Computed values

Task: estimate the GGA-PBEsol result for the band of the antisymmetric Zr-O stretch of O bonded to Hf and three Zr (mixed with the Zr-O stretch of O bonded to Hf and two Zr; one mode per cell) at the reacting site after the step HfCl3* → HfCl2* + Cl* (earlier: HfCl4 dissociates at its bond to Cl) on clean (-111) facet of m-ZrO<sub>2</sub> (1.3 nm² cell) (remark: not checked against measurements; the product may have lower forms; less sure, as it couples to atoms that were held).
Answer: out-of-plane IR intensity per cell 0.0 km/mol

Q: What does r2SCAN meta-GGA give for tantalum(III) nitride (space group P-62m, hexagonal) (ε-phase structure, in tension along [2-1-10], other stresses relaxed)?
A: The elastic strain energy per atom under a tensile strain of 1% is 1.6 meV/atom, the elastic strain energy per atom under a tensile strain of 2.5% is 9.9 meV/atom, the elastic strain energy per atom under a tensile strain of 5% is 38.5 meV/atom, the elastic strain energy per atom under a tensile strain of 7.5% is 83.8 meV/atom, the elastic strain energy per atom under a tensile strain of 10% is 143.8 meV/atom and the elastic strain energy per atom under a tensile strain of 12.5% is 216.4 meV/atom.

Q: What does HSE06 hybrid DFT give for the (Ti<sub>Hf</sub> + La<sub>Hf</sub>) complex in hafnium zirconate (space group Pc, monoclinic) (an ordered alloy, in its lowest form at each charge) (remark: the pair may not be bound; the supercell may bias an open shell's anisotropy; not checked against measurements)?
A: The dΔE_f/dε for (001) in-plane biaxial strain (positive in tension), q = -3, ε<sub>F</sub> = 0 at the VBM is -241 meV/% and the strain derivative of the defect formation energy under uniaxial tension along [100], charge state -3, Fermi level at the VBM is -10 meV/%.

Task: estimate the LAK with a full core hole on r2SCAN geometries result for an O atom (neighbours Ga at 1.81 Å (which has 4 O), Ga at 1.91 Å (5 O), Zn at 1.99 Å (4 O)) in amorphous Ga-Zn oxide (Ga:Zn = 2:1) (defect-free, quenched sample 4, 1 eV broadening, energy scale calibrated to ZnO's measured peak) (remark: not checked against measurements; a learned potential made the glass).
Answer: O K-edge absorption cross section at the 1st of 4 peaks 1.01 Mb, X-ray absorption cross-section σ at the 2nd of 4 O K-edge peaks 0.99 Mb, O K-edge NEXAFS cross section at the 3rd of 4 maxima 0.75 Mb and O K-edge XAS peak cross-section (peak 4 of 4) 0.57 Mb

Q: What does RPBE//r2SCAN+rVV10 give for the reaction Y* + TaF5(g) → [1 Ta in Y's place, with 2 F adsorbed]* + YF3(g) at a top Y atom (originally bonded to 5 O) on clean bixbyite Y<sub>2</sub>O<sub>3</sub>(111) (1.94 nm² cell) (remark: not checked against measurements)?
A: The energy of reaction for the conversion is -2.76 eV.

Q: What does r2SCAN meta-GGA give for the (Ta<sub>Hf</sub> + Si<sub>Hf</sub>) complex in baddeleyite-type hafnium(IV) oxide (charge +1)?
A: The mean Bader charge on 2 O atoms at 1.6 Å from the defect centre is -1.27 e, the Bader charge on a single O atom at 2.0 Å from the defect centre is -1.49 e, the mean Bader charge on 2 O atoms at 2.4 Å from the defect centre is -1.48 e, the Bader charge on a single O atom at 2.7 Å from the defect centre is -1.32 e, the Bader charge on a single O atom at 2.8 Å from the defect centre is -1.33 e and the Bader charge on a single O atom at 3.1 Å from the defect centre is -1.26 e.

Q: What does GGA-PBEsol give for the band of the O-H stretch of weakly hydrogen-bonded OH bonded to Si (the higher in wavenumber of 2 such; 2 modes per cell) at the reacting site before the step Hf-O-H* + ZrCl4 → Hf-O-ZrCl3* + HCl (earlier: HfCl4 binds at O-H and loses Cl as HCl, then H2O replaces the grafted group's Cl with OH, releasing HCl (three times)) on (101) surface of α-cristobalite SiO<sub>2</sub> with 4.9 Q³ silanols/nm² (1.6 nm² cell) (remark: not checked against measurements)?
A: The out-of-plane IR intensity per cell is 13 km/mol.

Task: estimate the r2SCAN meta-GGA result for polar orthorhombic (Pca21) Hf<sub>0.5</sub>Zr<sub>0.5</sub>O<sub>2</sub> with Na on 6.25% of the cation sites and compensating vacancies on 4.69% of the O sites (stress-free, one quasi-random Hf15Zr15Na2O61 cell) (remark: not checked against measurements).
Answer: ε<sub>∞</sub> (mean) 4.68

Task: estimate the LAK on r2SCAN geometries result for a Ga atom (bonded to 4 O at 1.84 to 1.87 Å) in non-crystalline InGaZnO<sub>4</sub> formed by cooling at 3 kelvin per picosecond (defect-free, quenched sample 6) (remark: such values missed their lab check; a learned potential made the glass).
Answer: gallium-71 quadrupolar coupling C_Q 10.9 MHz

Q: What does r2SCAN on r2SCAN+rVV10 geometries give for a surface Si atom (bonded to 4 N; 0.5 Å below the adsorbate-free surface's top heavy atom) beside reacted CHF3 (split into CHF (on N) and 2 × F (on Si)) on clean β-Si<sub>3</sub>N<sub>4</sub>(0001) surface (coverage 0.67 per nm²) (remark: the surface is metastable, as it has a lower form; other products may be lower)?
A: The Si Bader charge (ground state) is 2.90 e.

Task: estimate the HISS + one-dimensional multiphonon theory with HSE06 coupling result for Mn on Al's site in wurtzite AlN (space group P63mc) (net spin 3 μB at charge +1 and 4 μB at charge 0) (remark: from an extrapolated curve; other routes probably dominate; such values missed their lab check badly, and real capture can be far faster).
Answer: direct nonradiative multiphonon hole capture cross section at room temperature, initial charge state 0 3.3e-19 cm²

Task: estimate the harmonic transition-state theory on r2SCAN+rVV10//rev-vdW-DF2 result for CH<sub>3</sub>OH* → CH<sub>3</sub>O* + H* on Mo(110) precovered with 3.6 PF<sub>3</sub>/nm² (1.12 nm² cell) (remark: the same calculation in rev-vdW-DF2 missed its lab check on clean surfaces' barriers; any barrier to entering the layer is left out).
Answer: log10 of the unblocked reaction probability per gas-surface encounter at 300 °C (no blocking by the layer) 0.0

Task: estimate the PBE0-D3(BJ)/SMD//B3LYP-D4 result for the aqueous cleavage of the Si-C bond of Si(OH)2F-CH2SiH3 (a cluster model of SiC or SiCO) by OH⁻ with N(CH3)4⁺ (3 further explicit waters, etchant at 1 mol/L, its parts already together, associative path) (remark: this method missed its lab check).
Answer: Gibbs free energy barrier at 25 °C (largest rise from the reactants or any preceding minimum) 118.5 kJ/mol and log10(k<sub>Eyring</sub>/s⁻¹) per bond at 25 °C with 1 mol/L pre-associated etchant -8.0

Q: What does r2SCAN+rVV10 give for an isolated Al adatom on monolayer WSe<sub>2</sub> under 3% biaxial tensile strain (remark: may depend on the cell and k-mesh)?
A: The nearest Se neighbor distance in the transition-state geometry of the most favorable hop is 2.69 Å, the height h at the TS of the most favorable hop, above the top atom of the clean surface is 2.00 Å, the Bader charge at the saddle point for the most favorable hop is 0.84 e and the absolute value of the Hirshfeld-projected spin moment on the adatom, easiest-hop TS is 0.02 μ_B.

Task: estimate the LAK on r2SCAN geometries result for a Ga atom (bonded to 6 O at 1.93 to 2.34 Å) in amorphous In-Ga oxide (In:Ga = 1:1) (defect-free, quenched sample 6) (remark: such values missed their lab check; a learned potential made the glass).
Answer: gallium-71 quadrupolar coupling C_Q 17.7 MHz

Task: estimate the HISS result for a Si vacancy with added 3 H near the interface of HfO2/SiO2 on Si0.75Ge0.25(001) strained to Si (3.1 Å into the Si0.75Ge0.25 from interface 1, the upper (001) face of Si0.75Ge0.25 against SiO2) (remark: one site in one model; not checked against measurements).
Answer: total binding energy with respect to 3 isolated H atoms (positive = stable), with the charge state held at +1 9.89 eV, total binding energy with respect to 3 isolated H atoms (positive = stable), with the charge state held at 0 9.93 eV and energy to remove 3 H atoms to the free-atom limit, Fermi level at the top of the Si<sub>0.75</sub>Ge<sub>0.25</sub> valence band 9.89 eV

Task: estimate the optB86b-vdW result for a single HfSe<sub>2</sub> sheet on a polar monolayer In<sub>2</sub>Te<sub>3</sub> substrate of the α-In<sub>2</sub>Se<sub>3</sub> structure type (2×2 on √3×√3 cells, rotated by 30°, the polar layer strained to fit, the polar layer's dipole towards HfSe2, which lies on its fourfold side) (remark: not checked against measurements; rough, as the gap is nearly or fully closed).
Answer: electrostatic potential step ΔV (upper minus lower vacuum) 0.395 V

Q: What does HISS give for a missing oxygen atom with 2 added fluorine atoms near the interface of o-Hf<sub>0.5</sub>Zr<sub>0.5</sub>O<sub>2</sub>(100) on a-Al<sub>2</sub>O<sub>3</sub> (0.0 Å into the amorphous Al2O3 from interface 1) (remark: one site in one model; a lower structure may be missing; not checked against measurements)?
A: The passivation ΔE (exothermic negative) for atom exchange with F<sub>2</sub> molecules, Fermi level at mid-gap in orthorhombic Hf<sub>0.5</sub>Zr<sub>0.5</sub>O<sub>2</sub> is -7.02 eV and the passivation reaction energy (negative if exothermic) from 2 HF, releasing H2 (Fermi level at mid-gap of orthorhombic Hf0.5Zr0.5O2) is -0.94 eV.

Task: estimate the r2SCAN ΔSCF result for an In atom (neighbours O at 2.11, 2.11, 2.12, 2.18 and 2.18 Å; nearest metal Zn at 3.02 Å; 2.19 Å from the defect) at an O vacancy (charge +2; the missing O was bonded to 2 In and 2 Zn; nearest metals Zn at 2.1 Å, In at 2.2 Å, In at 2.3 Å, Zn at 2.4 Å and Zn at 3.2 Å) in amorphous InGaZnO_x (In/Ga/Zn molar ratio 5/1/6) (remark: not checked against measurements; a learned potential made the glass; without the cell's charged background, about 0.2 eV higher per unit of positive charge).
Answer: core-electron binding energy shift ΔCEBE of In 3d from the In mean in the defect-free film 0.09 eV

Q: What does HSE06 ΔSCF on r2SCAN+rVV10 geometries give for a Hf atom (bonded to 4 Cl, and to 2 N of the surface) of intact adsorbed HfCl4 on GaN(10-10) fully covered with Ga-NH<sub>2</sub> and N-H groups (one NH<sub>2</sub> per top Ga, one H per top N) (coverage 1.01 per nm²) (remark: not checked against measurements; less sure for a transition metal in a compound)?
A: The E<sub>B</sub>(Hf 4f7/2) − E<sub>B</sub>(Hf 4f7/2 of Hf bonded to 4 Cl in gas-phase HfCl<sub>4</sub>) is -3.15 eV.

Task: estimate the rev-vdW-DF2//r2SCAN+rVV10 result for MeOH adsorbed on Ge(111), with one H on each top Ge atom (coverage 0.80 per nm², intact) (remark: not checked against measurements).
Answer: E<sub>slab</sub>+ads − E<sub>slab</sub> − E<sub>ads</sub>,free -0.17 eV

Task: estimate the HSE06 on r2SCAN geometries result for a Ga atom (bonded to 4 O; 2.89 Å from the defect) at an O vacancy holding one H (charge +1; as H on metal; the missing O was bonded to 3 Ga; nearest metals Ga at 1.9 Å, Ga at 2.0 Å, Ga at 2.1 Å, Ga at 3.0 Å and Ga at 3.5 Å) in amorphous gallium-zinc oxide (5:1 Ga:Zn) (remark: such values missed their lab check; a learned potential made the glass; the sign means little, as η is near 1).
Answer: gallium-71 quadrupolar coupling C_Q 8.9 MHz

Q: What does RPBE at r2SCAN's lattice give for the (O<sub>i</sub> + Al<sub>Si</sub>) complex in 4H-carborundum (4H polytype, charge 0, Cs symmetry, local vibrational mode: the 2nd highest of 2, mostly of atoms other than the defect's O) (remark: may lie within the host's longitudinal optical band)?
A: The harmonic vibrational frequency is 992 1/cm.

Q: What does G₀W₀@r2SCAN + r2SCAN relaxation energies give for interstitial Cl in YAG (Y3Al5O12) (space group Ia-3d) (remark: a lower state may be missing; the host's gap may be too narrow; the carriers probably lie mostly on the host's atoms; the guest may have taken a host atom's site; not converged with the cell's size; not checked against measurements)?
A: The (0/−) charge transition level above the VBM is 3.59 eV.

Task: estimate the r2SCAN + Landauer transport result for the MnP-type NiSi (101) twin boundary with Al in place of Si (1.98 solute atoms per nm²) (remark: this method missed its lab check on pure metals' clean boundaries; a lower structure may exist; may not be converged).
Answer: Δγ<sub>GB</sub> (specific resistance change from the clean GB) 0.37 fΩ m², RA product 2.05 fΩ m², mean electron reflection probability 56.1 % and ballistic Landauer conductance per unit area 0.2741 ×10¹⁵ S/m²

Q: What does DD-PBE0 on HSE06 geometries give for N on O's site next to N on O's site in hexagonal La2O3 (space group P-3m1) (charge +3, spin 1/2, on the O site with 4 La at a mean 2.39 Å and the O site with 4 La at a mean 2.39 Å, about Ci symmetry, nucleus: N with 1 N at 1.18 Å and 4 La at 2.58 to 2.99 Å, part of the defect and with the most spin, mean of 2 alike)?
A: The ¹⁴N Fermi contact hyperfine constant is 5.78 MHz, the dipolar hyperfine coupling T of ¹⁴N (A∥ = A<sub>iso</sub> + 2T) is 22.5 MHz, the ¹⁴N NQCC is 5.00 MHz and the spin density integrated over the atom's Voronoi cell is 0.413 electrons.

Task: estimate the PBEsol ΔSCF on r2SCAN+rVV10 geometries result for a surface N atom (bonded to 5 Ti, and to B of the adsorbate; 0.1 Å above the adsorbate-free surface's top heavy atom) beside intact adsorbed BMe3 on bare TiN(100) (coverage 0.86 per nm²) (remark: its lab check passed, but had no case like this).
Answer: E<sub>B</sub>(N 1s) (E<sub>F</sub> = 0, calibrated to one experimental line) 397.39 eV and N 1s chemical shift referenced to the substrate's own N 1s line -0.04 eV

Task: estimate the CCSD(T)//ωB97X-D3(BJ) result for the dissociative attachment of a free electron to CoBr(CO)<sub>3</sub> (gas phase, products Co(CO)<sub>3</sub>⁻ and Br) (remark: not checked against measurements; a large triples correction; a ground state's spin is unsure).
Answer: thermodynamic threshold (T = 0 K) 0.75 eV

Q: What does r2SCAN meta-GGA give for the O<sub>Si</sub> defect in elemental silicon (net spin 0 μB at charge 0 and 1 μB at charge -1) (remark: it has rearranged away from the named sites; such values missed their lab check)?
A: The Franck–Condon energy E<sub>FC</sub> in final charge state 0, from the ground-state geometry of initial charge state -1 is 0.10 eV, the dimensionless Huang–Rhys coupling constant S for the defect relaxing in charge state 0 from its charge -1 geometry is 6.2, the ħω_eff, charge state q = 0, along the 0/-1 configuration coordinate is 17 meV, the Franck–Condon energy E<sub>FC</sub> in final charge state -1, from the ground-state geometry of initial charge state 0 is 0.11 eV, the dimensionless Huang–Rhys coupling constant S for the defect relaxing in charge state -1 from its charge 0 geometry is 6.3 and the ħω_eff, charge state q = -1, along the 0/-1 configuration coordinate is 18 meV.

Q: What does HSE06 hybrid DFT give for a single oxygen vacancy near the interface between (100)-oriented orthorhombic HfO<sub>2</sub> and the amorphous SiO<sub>2</sub> beneath it (5.0 Å into the amorphous SiO2 from interface 1, total charge 0, reaction: Si-Si + a free H atom → Si• + H-Si, or a bridge of H) (remark: one path at one site in one model; an end point may not be fully relaxed; may include a change elsewhere in the stack; more than one step, with one saddle converged; not checked against measurements)?
A: The TS energy vs. the neutral site alone plus a free H atom is 0.09 eV.

Task: estimate the rev-vdW-DF2 on r2SCAN+rVV10 geometries result for the reaction Si-N + H2 → Si-H + H-N of one molecule with one Si-N bond in amorphous Si4O5N2 (lowest found in a search over such bonds) (remark: the same calculation in r2SCAN+rVV10 missed its lab check on reaction energies; a learned potential made the glass).
Answer: reaction energy ΔE referenced to the isolated molecule and the bare glass, negative if favorable -1.06 eV

Task: estimate the HSE06 hybrid DFT result for the (V<sub>P</sub> + Mg<sub>Ga</sub>) complex in gallium monophosphide (charge -1, spin 1/2, about Cs symmetry, nucleus: P with 4 Ga at 2.35 to 2.38 Å, 2.38 Å from the atom with the most spin, mean of 2 alike) (remark: the isotropic part lacks core polarization).
Answer: ³¹P Fermi contact hyperfine constant 135 MHz and b(³¹P) (A∥ = a + 2b) 18.9 MHz